Calculated properties

* Zr2BCl2 (space group P-3m1): r2SCAN, from the optical spectrum plasma energy of the free electrons 3.83 eV
* V₂CP MAX phase: time-dependent LDA main peak of electron energy loss by TDDFT 23.3 eV
* LiSbO₃ (space group C2/m): DD-r2SCANH with spin-orbit coupling calculated band gap 6.38 eV
* La₃HoO₄Te₂ (space group P4mm), temperature: 300: Boltzmann equation in PET-OMat, on a structure that the potential relaxed and DFT didn't share of the lattice thermal conductivity that is tunnelling between modes at 300 K by the Boltzmann equation in a learned potential 3 %, share of the heat-carrying phonons' scattering that is by four-phonon collisions at 300 K by the Boltzmann equation in a learned potential 8 %, free path beyond which half of the heat is carried at 300 K by the Boltzmann equation in a learned potential 16.0 nm
* Tl3In2F7 (space group P312): HSE06 hybrid DFT calculated least direct gap 3.07 eV
* Zr₆MoSb₂ (space group P6̄2m): r2SCAN meta-GGA volume 22.0 Å³/atom
* Li₄BeN₂ (space group Immm): optB86b-vdW density 1.33 g/cm³, energy above competing phases 61 meV/atom
* Y₃CI₄ (space group C2/m): r2SCAN+rVV10 density 5.36 g/cm³, energy above competing phases 20 meV/atom, cohesive energy 4.65 eV/atom, states at Fermi level 0.23 per eV per atom
* CdTiS₃ (space group I4̄2d): HSE06 hybrid DFT calculated least direct gap 2.82 eV
* HfTiO4 (space group P2/c): r2SCAN meta-GGA volume 11.1 Å³/atom
* Sc(SO₄)Cl (space group P4/nmm): HSE06 hybrid DFT calculated least direct gap 6.20 eV
* CaBi₂O₄ (space group I4/mmm): r2SCAN, averaged at 300 K mean hole mass 1.17 mₑ
* LaTaON₂ (space group I2₁2₁2₁): r2SCAN meta-GGA net moment 0.00 μB/atom
* Ge₂TeCl₂ (space group P3̄m1): HSE06 hybrid DFT calculated band gap 2.07 eV
* Li₂TlBO₃ (space group Pmmn): r2SCAN meta-GGA hole mass in the heaviest direction 1.88 mₑ, holes' distance to the next band at their edge 0.00 eV, electrons' least distance to the next band, among the states near their edge 0.00 eV, holes' least distance to the next band, among the states near their edge 0.00 eV
* SrAcPt₂Sb₂ (space group P3̄m1): DFT (PBEsol) phonon-limited resistivity at 300 K along the best direction 18.87 μΩ cm, ratio of the highest to the lowest resistivity by direction 58.07, phonon-limited resistivity at 77 K by Ziman's formula 5.99 μΩ cm, rise of the phonon-limited resistivity with temperature at 300 K 0.344 % per K, Drude lifetime of the electrons at 300 K 14.9 fs, plasma energy in PBEsol 3.42 eV
* LiScMgSb₂ (space group P3m1): HSE06 hybrid DFT calculated band gap 0.55 eV
* cubic Rb2GeF6 (space group Fm-3m): r2SCAN+rVV10 calculated least direct gap 7.35 eV
* Lu₃Pd₃Bi₂As (space group P6̄2m): PBEsol, Reuss's bound at 300 K Reuss bulk modulus at 300 K by PBEsol 92.1 GPa
* RbPt₂ (space group Fd3̄m): r2SCAN meta-GGA density 12.85 g/cm³, energy above competing phases 164 meV/atom, cohesive energy 4.15 eV/atom, states at Fermi level 0.39 per eV per atom
* Ca₅(BO₃)₃F (space group Cm): G0W0 from r2SCAN least direct gap by G0W0 from r2SCAN 7.32 eV, excess of the least direct gap over the band gap by G0W0 from r2SCAN 0.00 eV
* LiN (space group R3̄m): r2SCAN meta-GGA calculated least direct gap 1.58 eV
* NbSbS₂ (space group P6̄m2), wavelength: 633, thickness: 10: r2SCAN, from the optical spectrum plasma energy of the free electrons 5.44 eV
* PdBe₄Zn (space group P6₃mc): r2SCAN meta-GGA volume 9.7 Å³/atom
* Mn4AlB4 (space group Immm): a learned potential, at 300 K with vibrations, on a structure that the potential relaxed and DFT didn't volume at 300 K with vibrations by a learned potential 8.84 Å³ per atom
* BaCd₂ (space group Imma): r2SCAN+rVV10, from the optical spectrum plasma energy of the free electrons 3.04 eV
* Ra₂SnO₄ (space group I4/mmm): a calculation of effective masses (r2SCAN on HSE06's structure, without spin-orbit coupling) mean hole mass 1.64 mₑ, density-of-states mass of the electrons 0.32 mₑ, electron mass in the lightest direction 0.31 mₑ, electron mass in the heaviest direction 0.33 mₑ, electrons' distance to the next band at their edge 1.62 eV, density-of-states mass of the holes 4.11 mₑ
* Nb₃SnH (space group Ama2): PBEsol, fully quasi-harmonic mean linear thermal expansion at 300 K in the full quasi-harmonic approximation by PBEsol 7.1 10⁻⁶/K
* Ga₄P₄Se₃S₁₃ (space group P1): r2SCAN+rVV10, averaged at 300 K mean hole mass 1.54 mₑ
* In4GeSiS4 (space group P3m1): HSE06 hybrid DFT net moment 0.00 μB/atom
* Al4CrO5(OH)5 (space group Cm): r2SCAN+rVV10 volume 8.0 Å³/atom
* Li₅I₂Br₃ (space group C2/m): r2SCAN+D4 energy of formation -1.58 eV/atom